First-principles data

| crystal | space group | system | method | remark | result |
|---|---|---|---|---|---|
| six-coordinate site of α-AlF3(01-12) | - | reaction Al* + 3 F* + Hdmae(g) → Al vacancy + AlF2(dmae)(g) + HF(g) (dmae = 2-dimethylaminoethoxide) at a top Al atom (originally bonded to 6 F), lateral cell area of 1.92 nm² | rev-vdW-DF2//r2SCAN+rVV10 | r2SCAN+rVV10 missed its lab check on which materials etch | overall reaction energy per removed atom 4.03 eV |
| clean Ag(111) | - | C atom (in C2H5Zn; bonded to 3 H and C) of the adsorbed product of the step ZnEt2 → ZnEt* + Et*, adsorbed at a surface density of 0.87 × 10¹⁴ per cm² | PBEsol ΔSCF on r2SCAN+rVV10 geometries | not checked against measurements; the product may have lower forms; a charge-transfer final state, so the main line may lie higher | ΔBE (C 1s, adsorbate-free surface WF added) vs. C bonded to 3 H and C in DEZn gas -1.38 eV |
| bixbyite indium oxide | - | point defect Be_In, charge -1, C1 symmetry, local vibrational mode: the 3rd highest of 3 found about its light atoms, mostly of atoms other than the defect's Be, in a phonon gap | DFT (r2SCAN) | its lab check passed, but had no case like this | change in harmonic vibrational frequency on ¹⁸O labelling of one ¹⁶O lying 1.66 Å from the Be of the defect -6.2 cm^-1 |
| ordered Mg0.125Zn0.875Se | F-43m, no. 216 | point defect I_Se, ordered-alloy host, Wyckoff position 16e, coordinated by 4 Zn atoms (mean bond length 2.47 Å) | r2SCAN with HSE06 band edges | a further charge may be stable; this method missed its lab check | most positive stable charge state 1 e; minimum stable charge state 0.00 e |
| elementary step CH3C(O)CC(CH3)O* → CH3CCC(CH3)O* + O* at the Co/Si-terminated (110) surface of CoSi2 | - | - | optB88-vdW//rev-vdW-DF2 | not checked against measurements; the surface itself rearranges | surface reaction energy ΔE, each adsorbate in its own cell -1.01 eV |
| layered hexagonal phase of ZnO containing sodium at 4.17% and aluminum at 4.17% of the cation sites, constrained to stay flat | - | σ = 0, single SQS configuration, Zn44Na2Al2O48 | HSE06 on r2SCAN+rVV10 geometries | not checked against measurements | energy difference from the wurtzite phase, E − E_wurtzite 120.4 meV per formula unit |
| indium arsenide (InAs) | F-43m, no. 216 | under uniaxial tension along [211], all other stress components relaxed | DFT (r2SCAN) | - | Cauchy stress at 1% tensile strain 0.77 GPa; Cauchy stress at 2.5% tensile strain 1.93 GPa; Cauchy stress at 5% tensile strain 3.80 GPa; Cauchy stress at 7.5% tensile strain 5.56 GPa; Cauchy stress at 10% tensile strain 7.14 GPa; Cauchy stress at 12.5% tensile strain 8.49 GPa |
| 5-atom Bi cluster on Ru(0001) covered by a full monolayer of H in fcc hollow sites | - | adsorption only, no surface reaction | DFT-PBEsol | the same calculation in r2SCAN+rVV10 missed its lab check; a larger cell may hold a lower, longer shape | relative energy of the upright or heaped isomer with respect to the flat-lying isomer 0.82 eV |
| α-alumina | R-3c, no. 167 | point defect Sc_Al, defect charge -1, spin moment 1 μB, n_def = 1×10²⁰ cm⁻³, scattering by free carriers excluded, direction-averaged | HSE06 (partly with r2SCAN force constants) + T-matrix and Boltzmann transport | the same calculation in r2SCAN missed its lab check on dopants that give free carriers; the defect's scattering is probably a little low; leaves out scattering by the defect's spin or reorientation | κL (300 K, boundary MFP 20 nm) 10.8 W m⁻¹ K⁻¹; κL (300 K, boundary MFP 100 nm) 16.9 W m⁻¹ K⁻¹; κL (300 K, boundary MFP 1000 nm) 24.4 W m⁻¹ K⁻¹ |
| the reaction CF3C(O)2CC(CF3)O* → CF3C(O)CC(CF3)O* + O* on Rh(100) | - | - | r2SCAN+rVV10//rev-vdW-DF2 | the same calculation in rev-vdW-DF2 missed its lab check | transition-state energy relative to the adsorbed reactant 0.27 eV |
| bare Co(0001) | - | ordered monolayer of the amine C10H6F17N (R-NH2 → RNH2*, R = 1H,1H,2H,2H-perfluorodecyl), 3.81 molecules per nm², 2 per cell | rev-vdW-DF2 | not checked against measurements | reaction energy per molecule relative to the uncoated surface and gas-phase molecules (negative = favorable) -1.55 eV; SAM formation energy per area vs the unfunctionalized surface and gas-phase precursor (favorable when negative) -5.9 eV/nm²; surface work function prior to functionalisation 5.23 eV |
| bare (110) surface of RuAl | - | ordered monolayer of the thiol C7H8S (R-SH → RS* + ½ H2, R = benzyl), grafting density 3.99 molecules/nm², 2 per simulation cell | optB88-vdW on rev-vdW-DF2 geometries | not checked against measurements; r2SCAN+rVV10's magnetism here may be an artefact; noisy by about 0.05 eV | surface work function prior to functionalisation 4.92 eV |